| compound | symmetry | method | result |
|---|---|---|---|
| ordered Sn0.2Ge0.8Te | R3m, rhombohedral | PBE | volumetric mass density 5.97 g/cm³; energy relative to competing phases 7 meV per atom; E_coh per atom 3.14 eV atom⁻¹ |
| Ni5La2B4 | C2/m, monoclinic | r²SCAN | volumetric mass density 7.34 g/cm³; energy relative to competing phases 3 meV per atom; E_coh per atom 5.56 eV atom⁻¹; density of states at the Fermi energy 0.42 per eV per atom |